- a Si dangling bond (backed by three O) near the interface of SiO2 on Si0.75Ge0.25(110) strained to Si, 4.3 Å into the amorphous SiO2 from interface 2, total charge 0, reaction: Si-H + HF → Si-F + H2: HISS (remark: one path at one site in one model; the products have a lower arrangement; not checked against measurements) E_final − [E(isolated neutral passivated site) + E(HF, gas)] -1.05 eV
- SiO2 on biaxially strained Si0.5Ge0.5(001) (in-plane lattice constant of Si), Si dangling bond (backed by two Si and one Ge, a centre of the Pb family) near the interface, 0.9 Å into the Si0.5Ge0.5 from interface 1, total charge 0, reaction: Si-H + HF → Si-F + H2: r2SCAN+rVV10 (remark: one path at one site in one model; the products have a lower arrangement; not checked against measurements) E_final − [E(isolated neutral passivated site) + E(HF, gas)] -0.96 eV